First-principles data

r2SCAN predicts that the P(N)-N(i) complex in GaN (gallium nitride) (charge -1, C1 symmetry, local vibrational mode: the 3rd highest of 3 found about its light atoms, shared by the defect's P and N, in a phonon gap) (remark: its lab check passed, but had no case like this) has a vibrational frequency in the harmonic approximation of 389 cm^-1 and a harmonic frequency ω with nitrogen-15 substituted for the defect's nitrogen-14 atom of 385 cm^-1.
HSE06 on r²SCAN geometries gives an O atom (bonded to 4 Zn; 3.55 Å from the defect) at interstitial H (charge +1; as a hydroxyl; nearest metals Zn at 2.2 Å, Zn at 2.4 Å, Zn at 2.5 Å, Zn at 2.6 Å and Zn at 3.0 Å) in amorphous In-Zn oxide (In:Zn = 1:5) (remark: such values missed their lab check; a learned potential made the glass; includes a lasting rearrangement of the glass) a ¹⁷O quadrupole coupling C_Q (eQV_zz/h) of 2.12 MHz.
LC-ωPBE-D3(BJ)/SMD//B3LYP-D4 predicts that the aqueous oxidation of the Ge-Si bond of Ge(OSiH3)(SiH3)2-SiH3 (a cluster model of SiGe under its native oxide) by H2O2 (3 further explicit waters, etchant at 1 mol/L, multistep oxidation) (remark: this method missed its lab check; the change with temperature is unreliable; ωB97M-V's barriers for Ge and SiGe are far above those from measured etch rates) has a log10 k (Eyring, per bond, k in s⁻¹, 80 °C, 1 M etchant) of -7.2.
r2SCAN gives the Li(Zn)-Si(Zn) complex in ZnO (zinc oxide) (in its lowest form at each charge) (remark: not checked against measurements) a lowest principal elastic dipole moment at charge +1 and EF = Ev (positive sign: defect expands the lattice) of -5.0 eV, a middle eigenvalue of the elastic dipole tensor, charge state +1, EF at the valence band maximum (positive for lattice expansion) of -3.9 eV and a largest principal elastic dipole component, q = +1, Fermi level referenced to and set at the VBM (positive sign for lattice dilation) of -3.2 eV.
r²SCAN-D4/SMD//B3LYP-D4 with no outer waters predicts that the aqueous conversion of [Cd(C6H4O2)2(H2O)2]²⁻ (distorted trigonal bipyramidal, singlet, ligand bound by 3 phenolic O) to [Cd(C6H4O2)2]²⁻ (tetrahedral, singlet, ligand bound by 4 phenolic O) (balanced by liquid water; ligand, in any protonation state: catecholate) (remark: not checked against measurements) has a ΔG° at 25 °C of -17.5 kJ/mol.
LAK ΔSCF on r²SCAN geometries gives a Ga atom (neighbours O at 1.87, 1.95, 2.00 and 2.02 Å; H at 1.69 Å; nearest metal Ga at 2.99 Å; 1.69 Å from the defect) at an O vacancy holding two H (charge 0; as two H on metals; the missing O was bonded to 2 Ga and 1 Zn; nearest metals Ga at 1.7 Å, Ga at 1.9 Å, Zn at 2.0 Å, Ga at 3.0 Å and Ga at 3.2 Å) in amorphous Ga-Zn mixed oxide with a molar Ga-to-Zn ratio of 5:1 (remark: not checked against measurements; a learned potential made the glass) a Ga 2p core-level shift (CLS) from the mean Ga binding energy in the pristine film of -0.36 eV.
PW6B95-D3(BJ)//ωB97X-D3(BJ) gives the reactant complex of the gas-phase abstraction Ru(C2H5)Cp(CO)2 + F → Ru(C2H4)Cp(CO)2 + HF (doublet) (remark: not checked against measurements) a ΔH_298 with respect to the isolated reactants of -164.9 kJ/mol.
LAK with a full core hole on r²SCAN geometries predicts that an O atom (neighbours Ga at 1.94 Å (which has 5 O), Ga at 1.95 Å (5 O), In at 2.19 Å (6 O), In at 2.41 Å (5 O)) in amorphous In-Ga mixed oxide with a molar In-to-Ga ratio of 1:5 (defect-free, quenched sample 1, 1 eV broadening, energy scale calibrated to ZnO's measured peak) (remark: not checked against measurements; a learned potential made the glass) has a σ_peak (O K-edge absorption, 1st of 3 peaks) of 1.17 Mb, an O K-edge absorption cross section at the 2nd of 3 peaks of 0.64 Mb and a photoabsorption cross-section σ at the 3rd of 3 O K-edge peaks of 0.88 Mb.
r2SCAN predicts that magnesium and germanium co-doped AlN, rocksalt phase, at 8.33% and 8.33% of the cation sites, respectively (stress-free, one quasi-random Al40Mg4Ge4N48 cell) (remark: the same calculation in r2SCAN+rVV10 missed its lab check) has an E − Ewz of 351.9 meV per formula unit.
PBEsol on HSE06 geometries gives Bi on Si's site next to Se on Si's site in diamond cubic Si in Fd-3m (charge 0, spin 1/2, about C3v symmetry) (remark: probably depends on the cell's size) a total bismuth spin population of 0.01 electrons, a total selenium spin population of 0.03 electrons and a total silicon spin population of 0.96 electrons.
rev-vdW-DF2 gives N2H4(ads) → NH2NH(ads) + H(ads) on Me-amd-precovered (2.5 nm⁻²) Rh(111) (1.57 nm² cell, Me-amd: N,N'-dimethylacetamidinate) (remark: this method missed its lab check on clean surfaces' barriers; the clean surface's cell may differ in width) a change in apparent activation energy relative to the clean surface, both measured from the gas phase of 0.22 eV.
LAK on r²SCAN geometries gives a Ga atom (bonded to 4 O; 3.64 Å from the defect) at an O vacancy holding two H (charge 0; as one H on metal and a hydroxyl; the missing O was bonded to 3 In; nearest metals In at 2.0 Å, In at 2.2 Å, In at 2.3 Å, Zn at 3.0 Å and In at 3.2 Å) in amorphous InGaZnO4 (remark: such values missed their lab check; a learned potential made the glass; includes a lasting rearrangement of the glass) a gallium-71 quadrupolar coupling C_Q of 24.1 MHz.
r²SCAN with half a core hole predicts that an O atom (neighbours Zn at 1.90 Å (which has 4 O), Zn at 1.93 Å (4 O), In at 2.11 Å (6 O)) in non-crystalline In–Ga–Zn oxide with [In]:[Ga]:[Zn] = 2:1:3 (defect-free, quenched sample 4, 1 eV broadening, energy scale calibrated to ZnO's measured peak) (remark: not checked against measurements; a learned potential made the glass) has a σ_peak (O K-edge absorption, 1st of 3 peaks) of 0.85 Mb, an O K-edge absorption cross section at the 2nd of 3 peaks of 1.08 Mb and a photoabsorption cross-section σ at the 3rd of 3 O K-edge peaks of 0.41 Mb.
ωB97X-D3(BJ) predicts that an intermediate of the gas-phase ligand exchange B(CH2CH3)(CH3)2 + Zn(C2H5)2 → B(CH2CH3)2(CH3) + Zn(C2H5)(CH3) (singlet, with both the old and the new bonds) has a boron–carbon distance for the bond that the reaction cleaves of 1.72 angstrom, a B-C MBO (bond broken on reaction) of 0.97, a zinc–carbon distance for the bond that the reaction cleaves of 2.33 angstrom, a Zn-C MBO (bond broken on reaction) of 0.21, a B–C distance (bond formed in the reaction) of 1.70 angstrom and a Mayer bond order of the new B–C bond made by the reaction of 0.92.
harmonic transition-state theory on rev-vdW-DF2 predicts that the reaction SiH* → H* + Si* on Si-terminated Mo3Si(110) precovered with 14.8 Si per nm² (1.35 nm² cell) (remark: this method missed its lab check on clean surfaces' barriers; the surface itself rearranges; the layer has a lower arrangement that the search missed) has a log10 of the site-normalized backward rate constant in s⁻¹ at unit coverages, 300 °C of 6.9.
HSE06 predicts that the Cr(Ti) defect in tetragonal SrTiO3 (charge +1, spin 1/2, about C1 symmetry, nucleus: Cr with 6 O at 1.75 to 2.11 Å, part of the defect and with the most spin) (remark: transition-metal guests' couplings missed their lab check; some of the distortion may be the host's own; the orbital term is left out, and may be large) has an isotropic component of the chromium-53 hyperfine tensor of 28.3 MHz and a ⁵³Cr dipolar hyperfine coupling A_dip (A∥ = A_iso + 2A_dip) of 26.3 MHz.
DD-PBE0 on HSE06 geometries predicts that N on As's site next to S on As's site in zinc-blende GaAs in F-43m (charge 0, spin 1/2, about Cs symmetry, nucleus: N with 4 Ga at 2.04 to 2.08 Å, part of the defect, 2.08 Å from the atom with the most spin) (remark: this charge is never the stable one; probably depends on the cell's size) has an isotropic ¹⁴N hfcc of 106 MHz, an axial part b of the ¹⁴N hyperfine interaction (A∥ = a_iso + 2b) of 1.75 MHz, a CQ(¹⁴N) of -0.28 MHz and a net spin within the atom's Voronoi cell of 0.082 electrons.
r²SCAN+rVV10 gives a P monomer on Al(100) (remark: this method missed its lab check on barriers) a lowest hopping diffusion barrier of 0.988 eV.
harmonic transition-state theory on r²SCAN+rVV10//rev-vdW-DF2 gives AlH(CH3)2* → AlH(CH3)* + CH3* over NiAl(110) terminated by Al and Ni, cyclopentadienyl precoverage 3.7 nm⁻² (1.64 nm² cell) (remark: the same calculation in rev-vdW-DF2 missed its lab check on clean surfaces' barriers; the barrier may be far too high, as the path may not begin at the reactant's lowest pose; any barrier to entering the layer is left out) a log₁₀ of the reaction probability per gas-surface collision at 300 °C, without blocking by the layer of 0.0.
HSE06 ΔSCF on r²SCAN geometries gives the C(P)-V(P) complex in InP (indium phosphide) (charge 0, atom: C with 4 In at 2.18 to 2.26 Å, part of the defect) (remark: such values missed their lab check; one k-point can split like atoms by about 0.3 eV) a C 1s XPS chemical shift vs. C on the P site (q = -1) of 0.42 eV.
RPBE on r²SCAN geometries gives Ta diffusion via vacancies in Ni2Si (nickel silicide) in Pnma (on Ni's site, paired with a vacancy of Ni, axes b < a < c) (remark: the same calculation in r2SCAN missed its lab check) a diffusion activation energy at constant vacancy concentration of 1.35 eV.
r²SCAN+rVV10//rev-vdW-DF2 predicts that the elementary step Nb(CH3)3Cl2* → Nb(CH2)(CH3)2Cl2* + H* on the Si-terminated (10-12) surface of NbSi2 at a preadsorbed Si coverage of 13.7 nm⁻² (1.53 nm² cell) (remark: the same calculation in rev-vdW-DF2 missed its lab check on clean surfaces' barriers; an adsorbed state may be short-lived; a ligand has nearly left the adsorbed molecule; the layer has a lower arrangement that the search missed) has an ETS − EIS, with the adsorbed reactant as initial state of 1.47 eV.
r²SCAN+rVV10 predicts that the etch reaction MgF2(s) + Hdmae(g) → MgF(dmae)(g) + HF(g) (dmae = 2-dimethylaminoethoxide) of bulk MgF2 in P42/mnm has an overall reaction energy, normalized per atom removed of 4.19 eV.
RPBE//r²SCAN+rVV10 gives the reaction O-Co(C5H5)* + HCOOH → O-Co(O2CH)* + CpH (co-reactant's ligand exchange; following O-H* + CoCp2 → O-Co(C5H5)* + CpH; the grafted Co is bonded to one O and one OH of the surface) on α-cristobalite SiO2(101) with 4.9 single silanols per nm² (1.63 nm² cell) (remark: r2SCAN+rVV10 missed its lab check on barriers; a lower path may exist; a spin crossing wasn't calculated; the reference surface isn't in its lowest form) a reverse activation barrier measured from the adsorbed final state of 0.21 eV.
HSE06 predicts that the Ti(Si)-C(i) complex in 4H-SiC in P63mc (4H polytype, charge -1, spin 1/2, on the quasi-cubic site of Si, about Cs symmetry, nucleus: C with 1 C at 1.38 Å, 2 Si at 1.80 to 1.81 Å and 1 Ti at 2.08 Å, 1.38 Å from the atom with the most spin) has a principal ¹³C hyperfine coupling constant of smallest magnitude of -0.42 MHz, a principal ¹³C hyperfine coupling constant of intermediate magnitude of -22.0 MHz, a principal ¹³C hyperfine coupling constant of largest magnitude of -25.9 MHz and a core polarisation term of the ¹³C isotropic HFCC of -6.72 MHz.
B3LYP-D4/C-PCM with no outer waters gives the [TiO(C2H3NO2)(OH)2]²⁻ dianion in the aqueous phase (distorted square pyramidal, singlet, ligand bound by 1 O on N and 1 carbonyl O; ligand, in any protonation state: acetohydroxamate) a bond length from Ti to the ligand's O on N of 1.989 Å, a bond length between Ti and the ligand's carbonyl O of 2.074 angstrom, a Ti–O distance (terminal oxo) of 1.700 angstrom, a shortest distance from Ti to a coordinated hydroxide oxygen of 1.932 angstrom and a length of the longest titanium–hydroxide bond of 1.950 angstrom.
ωB97M-V//ωB97X-D3(BJ) gives the product complex for the gas-phase protonolysis reaction Si(NH2)(OCH3)3 + NH3 → Si(NH2)2(OCH3)2 + CH3OH (singlet) (remark: not checked against measurements) a ΔH_298 with respect to the isolated reactants of 16.6 kJ/mol.
r²SCAN ΔSCF on r²SCAN+rVV10 geometries predicts that a C atom (in C5HF6O2; bonded to H and 2 C) of reacted hexafluoroacetylacetone (enol) (split into C5HF6O2 (on In) and H (on O)) on fluorinated bixbyite In2O3(111), with 3.4 bridging F per nm² (coverage 0.56 per nm²) (remark: its lab check passed, but had no case like this; other products may be lower) has a C 1s core ionization energy (relative to the vacuum level of the surface with no adsorbate, calibrated using one experimental peak) of 290.46 eV.
HSE06 on r²SCAN geometries predicts that a Ga atom (bonded to 4 O; 3.70 Å from the defect) at an O vacancy with one H 2.4 Å away (charge -1; as H on metal; the missing O was bonded to 2 In, 1 Ga and 1 Zn; the metals nearest to the vacant site are In at 1.5 Å, In at 1.8 Å, Zn at 2.6 Å, Ga at 2.9 Å and Zn at 3.7 Å) in amorphous In-Ga-Zn oxide (In:Ga:Zn = 5:1:3) (remark: such values missed their lab check; a learned potential made the glass; it may ionize in a larger cell; metals trap two of the electrons, and in HSE06 such forms are almost never as stable as charge +1) has a gallium-71 quadrupolar coupling C_Q of -8.8 MHz.
LC-ωPBE-D3(BJ)/SMD//B3LYP-D4 with no outer waters predicts that the aqueous conversion of [TaO(C2H4NO2)2(OH)2]⁻ (pentagonal bipyramidal, singlet, ligand bound by 2 amine N and 2 carboxyl O) to [TaO(C2H4NO2)(C2H5NO2)(OH)3]⁻ (octahedral, singlet, ligand bound by 2 carboxyl O, protonated at amine N) (balanced by liquid water; ligand, in any protonation state: glycinate) (remark: not checked against measurements) has a ΔG° at 25 °C of 29.5 kJ/mol.
LDA predicts that antipolar orthorhombic (Pbca) Hf0.5Zr0.5O2 with Ba on 3.12% of the cation sites and compensating vacancies on 1.56% of the O sites (clamped to the polar phase's (001) plane at 0% biaxial strain, in its own lowest orientation, one quasi-random Zr16Hf15BaO63 cell) (remark: not checked against measurements) has an energy above the polar Pca2_1 film of -14.5 meV per formula unit.
PBEsol on HSE06 geometries predicts that S on O's site next to a vacancy of O in beta-Ga2O3 in C2/m (charge +1, spin 1/2, on the O site with 3 Ga at a mean 1.91 Å and the O site with 3 Ga at a mean 1.91 Å, about C1 symmetry, nucleus: Ga with 5 O at 1.90 to 2.02 Å, 3.54 Å from the atom with the most spin) (remark: this charge is never the stable one) has a ⁶⁹Ga nuclear quadrupole coupling eQV_zz/h of 26.3 MHz and a net spin within the atom's Voronoi cell of 0.055 electrons.